Calculated properties

Compound, Symmetry, System, Method, Remark, Result
a single Ti adatom at an A step (with a square microfacet) of Ru(0001), -, -, r²SCAN+rVV10, this method missed its lab check on metal adatoms; the slab's magnetism may be an artefact, "E_ads at the step foot (vs. free atom, negative = bound) -6.629 eV"
gaseous GeCl3(NHMe), -, name: trichloro(methylamino)germane, binary-encounter-Bethe (BEB) theory on Hartree-Fock orbitals with an ωB97M-V threshold, not checked against measurements, electron-impact ionisation rate coefficient for Maxwellian electrons at kT = 2 eV 2.5e-16 m³/s; electron-impact ionisation rate coefficient for Maxwellian electrons at kT = 3 eV 2.4e-15 m³/s; electron-impact ionisation rate coefficient for Maxwellian electrons at kT = 5 eV 1.9e-14 m³/s; electron-impact ionisation rate coefficient for Maxwellian electrons at kT = 10 eV 1.1e-13 m³/s
alpha-quartz SiO2, "P3_221, no. 154", "Si-site Re, spin state with total moment 4 μB for defect charge -1 and 3 μB for defect charge -2, metastable form of the defect at charge -1", r2SCAN meta-GGA, a lower electronic state was found; one vibration describes it poorly; from an extrapolated curve; such values missed their lab check, "Huang–Rhys factor for lattice relaxation after the charge-state change -1 → -2, evaluated in charge state -2 59"
amorphous phase of In-Ga-Zn-O with 1:2:1 cation stoichiometry, -, "In atom (neighbours O at 2.07, 2.10, 2.19, 2.20 and 2.28 Å; nearest metal Ga at 2.96 Å; 4.21 Å from the defect) at an O vacancy (charge +1; the missing O was bonded to 2 Ga and 1 Zn; nearest metals Ga at 1.9 Å, Zn at 1.9 Å, Ga at 1.9 Å, Ga at 3.1 Å and Ga at 3.3 Å)", r2SCAN meta-GGA, a learned potential made the glass; the structure isn't a minimum in HSE06; this form is never the stable one in HSE06, s-channel spin population in the atom's projector augmented-wave sphere 0.001 electrons; p spin population ρp inside the atom's PAW sphere 0.000 electrons; spin-up minus spin-down d occupation in the atom's PAW sphere 0.000 electrons
gaseous VO2, -, name: vanadium dioxide, ωB97X-D3(BJ), -, zero-point vibrational energy 0.149 eV
Ge_W in W(100) (site depth 4.6 Å), -, -, rev-vdW-DF2, this method missed its lab check on pure metals, reaction energy ΔE for host + Ge(s) → Ge-substituted host + W(s) 1.50 eV
amorphous In-Ga oxide (In:Ga = 1:1), -, "O atom (bonded to 4 In; 2.88 Å from the defect) at an O vacancy holding one H (charge +1; as H on metal; the missing O was bonded to 3 In and 1 Ga; nearest metals Ga at 1.8 Å, In at 2.3 Å, In at 2.4 Å, Ga at 3.2 Å and In at 3.3 Å)", r2SCAN meta-GGA, such values missed their lab check; a learned potential made the glass, NQCC C_Q for ¹⁷O 2.85 MHz; asymmetry parameter of the nuclear quadrupole interaction 0.77
Si-terminated MoSi2(10-11) slab (hexagonal bulk structure) with MoOI adsorbed, -, -, r²SCAN+rVV10//rev-vdW-DF2, the same calculation in rev-vdW-DF2 missed its lab check on binding energies, adsorption free energy in the harmonic approximation at 200 °C and 10 Pa -4.03 eV; adsorption free energy in the harmonic approximation at 300 °C and 10 Pa -3.72 eV; adsorption free energy in the harmonic approximation at 400 °C and 10 Pa -3.42 eV
isolated F⁰–Fe⁰ atom pair, -, "lowest electronic state found, head-on collision, vs. center-of-mass energy", scalar-relativistic LDA, not checked against measurements, r_min(E = 1 eV) 1.251 angstrom; r_min(E = 3 eV) 1.214 angstrom; r_min(E = 10 eV) 1.122 angstrom; r_min(E = 30 eV) 0.970 angstrom; r_min(E = 100 eV) 0.749 angstrom; r_min(E = 300 eV) 0.562 angstrom
"O⁻ formation from gaseous IrO2I2 by electron-induced ion-pair dissociation, leaving IrOI2⁺", -, -, B2GP-PLYP-D3(BJ)//ωB97X-D3(BJ), not checked against measurements; spin-contaminated; a ground state's spin is unsure, thermochemical threshold at 0 K 10.50 eV
amorphous SiO2 with one OH group to six Si (modelled as Si36O75H6), -, "one CH4 molecule, at one cell's bottleneck, centred 0.54 Å from the nearest atom of the undisturbed glass, closest contact H to O 2.27 Å", r²SCAN+rVV10, not checked against measurements; the glass is a bond-switching model, "activation energy for permeation, from the gas phase to the top of the easiest path through the glass 0.86 eV; migration energy Em (deepest site to the peak of the lowest-barrier path across the glass) 1.13 eV; zero-point contribution to the permeation barrier 0.08 eV"
bare Mo(110), -, "reaction [C5H7O2]* + Mo(C6H6)2 → [C5H7O2]Mo(C6H6)* + C6H6 at a full inhibitor layer of acetylacetone (enol) (bound by Hacac → C5H7O2* + ½ H2; 3.3 per nm²), less one molecule per cell,, 1.54 nm² cell, gas at 10 Pa", transition-state theory on r²SCAN+rVV10, "not checked against measurements; from a constrained structure, not a true saddle; the constraint may raise the top; with estimated vibrations", "log10 of the attempt frequency for reaction from the adsorbed state in s⁻¹ at 250 °C 11.8; lg(k/s⁻¹) for the reaction starting from the adsorbed state, 250 °C -11.6"
third transition state in the aqueous oxidation of the Ge-Si bond of Ge(SiH3)2(OH)-SiH3 (a cluster model of SiGe) by HO2⁻, -, "3 further explicit waters, etchant at 1 mol/L, multistep oxidation; at this point: Ge-O forms and O-O breaks", ωB97M-V/SMD//B3LYP-D4, -, IAO-derived charge of the germanium center -0.03 e; IAO charge on the leaving Si 1.03 e; Wiberg bond index of the forming Ge–O bond 0.13
SiI3OC(CH3)(CHC(CH3)(O)) on the Si-terminated PtSi(011) surface (b < a < c), -, -, rev-vdW-DF2, "this method missed its lab check; a lower, chelated state may have been missed", "binding energy to the surface (negative if bound) -2.74 eV; formation energy w.r.t. CH4(g), H2O(g), SiH4(g), HI(g) and H2(g) 0.17 eV"
h-BN, P63/mmc, "vacancy of B, at the measured lattice, charge -1, spin 1, about D3h symmetry, nucleus: N with 2 B at 1.40 Å, with the most spin, mean of 3 alike", r²SCAN on HSE06 geometries, in a test radical the isotropic part was over 25% off the all-electron value, a_iso(¹⁴N) 60.2 MHz; b(¹⁴N) in A∥ = a + 2b 14.8 MHz
clean (100) surface of copper, -, "etch step HF(g) → F (on 2 Cu) + H (on 2 Cu) (HF breaking its H-F bond), 1.01 nm² surface cell", RPBE//r²SCAN+rVV10, not checked against measurements, E_ads before reaction (negative = bound) 0.03 eV; energy change from the separated reactants to the product 0.05 eV